Simulation summary

an isolated pair of neutral Mg and Hf atoms, lowest electronic state found, classical scattering by the repulsive part of the potential, by centre-of-mass energy by scalar-relativistic ωB97M-V (remark: not checked against measurements) → transport cross section at 100 eV 3.85 Å², transport cross section at 300 eV 2.21 Å², transport cross section at 1000 eV 1.13 Å², transport cross section at 3000 eV 0.567 Å²
an isolated pair of neutral La and Os atoms, lowest electronic state found, classical scattering by the repulsive part of the potential, by centre-of-mass energy by scalar-relativistic MP2 (remark: not checked against measurements; far from CCSD(T), as second order isn't enough) → transport cross section at 100 eV 5.34 Å², transport cross section at 300 eV 3.70 Å²
an isolated pair of neutral B and Br atoms, lowest electronic state found, classical scattering by the repulsive part of the potential, by centre-of-mass energy by scalar-relativistic Hartree-Fock (remark: not checked against measurements) → transport cross section at 100 eV 2.41 Å², transport cross section at 300 eV 1.26 Å², transport cross section at 1000 eV 0.553 Å², transport cross section at 3000 eV 0.221 Å²
an isolated pair of neutral Nb and Ba atoms, lowest electronic state found, classical scattering by the repulsive part of the potential, by centre-of-mass energy by scalar-relativistic r2SCAN (remark: not checked against measurements) → transport cross section at 100 eV 5.61 Å², transport cross section at 300 eV 3.57 Å², transport cross section at 1000 eV 1.95 Å², transport cross section at 3000 eV 1.05 Å²